DFT results

BiAsS₃ (space group Pnma) by r2SCAN+rVV10 shifted to the HSE06 gap -> refractive index at long wavelengths 3.61, electronic permittivity 13.0, refractive index at 589 nm 4.48, birefringence at long wavelengths 0.444, birefringence at 589 nm 0.767, onset of direct absorption at 1 per μm 1.64 eV
potassium yttrium magnesium chloride (KYMgCl₆) (space group P3̄1c) by r2SCAN+rVV10 shifted to the HSE06 gap -> refractive index at long wavelengths 1.65, electronic permittivity 2.72, refractive index at 589 nm 1.67, birefringence at long wavelengths 0.018, birefringence at 589 nm 0.019, Abbe number 45
ZnMnF6 (space group R-3) by r2SCAN+U shifted to the HSE06 gap -> refractive index at long wavelengths 1.69, electronic permittivity 2.85, refractive index at 589 nm 1.72, birefringence at long wavelengths 0.015, birefringence at 589 nm 0.017, Abbe number 27
C₅H₄ClNO₂ (space group P2₁/c) by r2SCAN+rVV10 shifted to the HSE06 gap -> refractive index at long wavelengths 1.81, electronic permittivity 3.26, refractive index at 589 nm 1.87, birefringence at long wavelengths 0.175, birefringence at 589 nm 0.202, Abbe number 14
copper zirconium tungsten sulfide (Cu₆ZrWS₈) (space group F4̄3m) by r2SCAN shifted to the HSE06 gap -> refractive index at long wavelengths 2.57, electronic permittivity 6.59, refractive index at 589 nm 2.84, onset of direct absorption at 1 per μm 2.51 eV, calculated onset above band gap 0.33 eV, onset of direct absorption at 10 per μm 2.74 eV
Li2SrMnBr6 (space group R3) by r2SCAN+U+rVV10 shifted to the HSE06 gap -> refractive index at long wavelengths 1.84, electronic permittivity 3.37, refractive index at 589 nm 1.87, birefringence at long wavelengths 0.007, birefringence at 589 nm 0.008, Abbe number 33
C12H9BrCl2N2O4 (space group P-1) by r2SCAN+rVV10 shifted to the HSE06 gap -> refractive index at long wavelengths 1.77, electronic permittivity 3.12, refractive index at 589 nm 1.82, birefringence at long wavelengths 0.230, birefringence at 589 nm 0.250, Abbe number 20
FeSb2O4 (space group P42/m) by r2SCAN+U shifted to the HSE06 gap -> refractive index at long wavelengths 2.15, electronic permittivity 4.63, refractive index at 589 nm 2.27, birefringence at long wavelengths 0.053, birefringence at 589 nm 0.079, onset of direct absorption at 1 per μm 2.63 eV
caesium tetrabromocadmate (space group Pnma) by r2SCAN+rVV10 shifted to the HSE06 gap -> refractive index at long wavelengths 1.74, electronic permittivity 3.02, refractive index at 589 nm 1.77, birefringence at long wavelengths 0.030, birefringence at 589 nm 0.033, Abbe number 31
CaMnP₄O₁₂ (space group C2/c) by r2SCAN+U shifted to the HSE06 gap -> refractive index at long wavelengths 1.58, electronic permittivity 2.49, refractive index at 589 nm 1.59, birefringence at long wavelengths 0.022, birefringence at 589 nm 0.023, Abbe number 75
ordered Mg₀.₅Cd₀.₅O (space group Cm) by r2SCAN shifted to the HSE06 gap -> refractive index at long wavelengths 1.90, electronic permittivity 3.61, refractive index at 589 nm 2.01, birefringence at long wavelengths 0.025, birefringence at 589 nm 0.022, onset of direct absorption at 1 per μm 2.46 eV
KNaPt(CN)₄·3H₂O (space group Cc) by r2SCAN+rVV10 shifted to the HSE06 gap -> refractive index at long wavelengths 1.87, electronic permittivity 3.50, birefringence at long wavelengths 0.301, birefringence at 589 nm 0.269, onset of direct absorption at 1 per μm 1.87 eV, calculated onset above band gap 0.01 eV
rubidium magnesium cadmium arsenide (Rb₂MgCdAs₂) (space group P4̄m2) by r2SCAN+rVV10 shifted to the HSE06 gap -> refractive index at long wavelengths 2.73, electronic permittivity 7.45, refractive index at 589 nm 3.09, birefringence at long wavelengths 0.137, birefringence at 589 nm 0.038, onset of direct absorption at 1 per μm 1.31 eV
barium palladium neptunium oxide (BaPdNpO₆) (space group P3̄1c) by r2SCAN shifted to the HSE06 gap -> refractive index at long wavelengths 2.20, electronic permittivity 4.85, refractive index at 589 nm 2.31, birefringence at long wavelengths 0.207, birefringence at 589 nm 0.254, Abbe number 13
potassium chromium rhodium selenide (K₃CrRh₂Se₆) (space group C2/m) by r2SCAN shifted to the HSE06 gap -> refractive index at long wavelengths 2.90, electronic permittivity 8.41, refractive index at 589 nm 3.63, birefringence at long wavelengths 0.521, birefringence at 589 nm 0.928, onset of direct absorption at 1 per μm 2.20 eV
potassium sodium cobalt hydride (K₂NaCoH₆) (space group Fm3̄m) by r2SCAN shifted to the HSE06 gap -> refractive index at long wavelengths 1.73, electronic permittivity 2.99, refractive index at 589 nm 1.76, Abbe number 32, onset of direct absorption at 1 per μm 5.77 eV, calculated onset above band gap 1.74 eV